Calculated properties

scalar-relativistic r²SCAN gives an isolated pair of neutral Fe and Ni atoms (lowest electronic state found) a HOMO eigenvalue at an interatomic distance of 0.6 Å of -4.76 eV, a HOMO eigenvalue at an interatomic distance of 0.7 Å of -4.37 eV, a HOMO eigenvalue at an interatomic distance of 0.8 Å of -4.45 eV, a HOMO eigenvalue at an interatomic distance of 0.9 Å of -4.43 eV, a HOMO eigenvalue at an interatomic distance of 1 Å of -4.19 eV and a HOMO eigenvalue at an interatomic distance of 1.1 Å of -3.73 eV.
r²SCAN on r²SCAN+rVV10 geometries gives a C atom (in a molecule with no bond to the surface; bonded to 3 H and C) of intact adsorbed Si(nPr)(OMe)3 on a-SiO2 with OH coverage of 4.1 nm⁻² (adsorption density 0.69 nm⁻²) (remark: one small patch, and a learned potential made the glass; the surface is metastable, as it has a lower form) a Bader charge on C in the ground state of 0.01 e, a QTAIM charge of C in the presence of the core hole, including the hole's charge of -1.13 e and a core-hole-induced increase in the adsorbate's Bader electron count (overestimates CT) of 0.06.
HSE06 on r²SCAN geometries predicts that a Zn atom (bonded to 5 O at 1.93 to 2.30 Å) in a-InZnO (In:Zn = 2:1) (defect-free, melt-quenched sample 1) (remark: such values missed their lab check; a learned potential made the glass) has a C_Q(⁶⁷Zn) of 24.3 MHz.
optB88-vdW//r²SCAN+rVV10 gives the reaction N-H* + Si2H6 → N-SiH2(SiH3)* + H2 on amorphous Si3N4, surface groups: 4.3 NH2/nm² + 4.3 NH/nm² (A = 1.16 nm² per cell) (remark: not checked against measurements; its edge-sharing tetrahedra may be unusually reactive; one patch of a glass that a learned potential made; the slab has a lower form) a reaction energy to the adsorbed products, relative to the separated reactants of -0.82 eV, a net reaction energy with reactants and products at infinite separation of -0.74 eV and a by-product desorption energy of 0.08 eV.
rev-vdW-DF2 gives the reaction Rh(C2H4)2(acac)* → Rh(CH3C(O)CHC(CH2)O)(C2H4)2* + H* on Rh(111) precovered with 23.5 B per nm² (1.57 nm² cell, acac: acetylacetonate) (remark: this method missed its lab check on clean surfaces' barriers; the surface itself rearranges; the layer rearranges into a lower form than its reference; the layer has a lower arrangement that the search missed; the search may have missed a lower arrangement of the layer) a transition-state energy relative to the separately adsorbed products of 3.37 eV.
ωB97M(2)//PBE0-D3(BJ) gives the gas-phase reaction Ti(N(CH3)2)4 → Ti(CH3NCH2)(N(CH3)2)2 + HN(CH3)2 (remark: the same calculation in ωB97M-V missed its lab check on main-group barriers; the saddle lies below the separated products) a ΔH‡ at 298 K for one step of 148.5 kJ/mol.
DFT (r2SCAN) gives an O atom (bonded to 1 In and 2 Ga; 3.02 Å from the defect) at interstitial H (charge -1; as a hydroxyl; nearest metals Ga at 2.5 Å, Zn at 2.5 Å, Ga at 2.9 Å, Zn at 2.9 Å and Zn at 3.2 Å) in a-InGaZnO4 at a low density of 4.75 g/cm³ (remark: not checked against measurements; a learned potential made the glass; metals trap two of the electrons, and in HSE06 such forms are almost never as stable as charge +1; includes a lasting rearrangement of the glass; without the cell's charged background, about 0.2 eV higher per unit of positive charge; with the core hole its sign may differ) an O 1s BE shift (initial state only) vs. mean O BE of the defect-free film of 0.11 eV and a defect-induced initial-state shift in the O 1s binding energy of the same atom of -0.32 eV.
ωB97M-V//ωB97X-D3(BJ) (ωB97X-V for some structures) gives the gas-phase silylation Mo(N(CH3)2)4 + SiH4 → Mo(N(CH3)2)3(SiH3) + HN(CH3)2 an Eckart tunneling correction factor for the highest transition state on the singlet pathway at 100 °C of 3.7, an Eckart tunneling correction factor for the highest transition state on the singlet pathway at 200 °C of 2.1, an Eckart tunneling correction factor for the highest transition state on the singlet pathway at 300 °C of 1.6 and an Eckart tunneling correction factor for the highest transition state on the singlet pathway at 400 °C of 1.4.
RPBE on rescaled PBEsol geometries predicts that a freestanding 0.64 nm thick membrane with (10-10) surface orientation, made of Co [P63/mmc] (6 atomic planes, both surfaces ending in Co 0.71 Å above the adjacent plane as cut) has a maximum atomic magnetic moment of 1.82 Bohr magnetons, a lowest signed atom-resolved magnetic moment (positive along the largest moment) of 1.70 Bohr magnetons and a sum of local magnetic moments per 6-atom cell of 10.44 Bohr magnetons.
hybrid DFT (HSE06) gives a Mo-on-Nb substitution (Mo_Nb) in ferroelectric LiNbO3 [R3c] (remark: less sure for a partly filled d or f shell; a charge may not be stable; the host's gap is unsure) a donor level (1+/0) above Ev of 3.56 eV, a donor level (1+/0) below Ec of 1.67 eV, an acceptor level (0/1-) above Ev of 3.80 eV, an acceptor level (0/1-) below Ec of 1.43 eV, a double acceptor level (1-/2-) above Ev of 4.00 eV and a double acceptor level (1-/2-) below Ec of 1.23 eV.
HISS predicts that an N dangling bond (backed by two Ga and one Al) near the interface of Si3N4 on the polar faces of Al0.25Ga0.75N (1.0 Å into the Al0.25Ga0.75N from interface 2, the N face, (000-1), of Al0.25Ga0.75N against Si3N4, total charge 0, reaction: N-H + H′2 → N-H′ + HH′) (remark: one path at one site in one model; an end point may not be fully relaxed; the path dips below its end; not checked against measurements) has a reaction energy (negative = exothermic) of 0.00 eV.
DFT (LDA) gives wurtzite AlN with Sc on 25% of the cation sites, with the dopants filling adjacent basal planes in turn (stress-free, Al36Sc12N48 cell, single domain) a piezoelectric stress coefficient e33 of 1.59 C/m², a piezoelectric stress coefficient e31 of -0.54 C/m², a piezoelectric stress coefficient e15 of -0.44 C/m² and an e31,f of -1.22 C/m².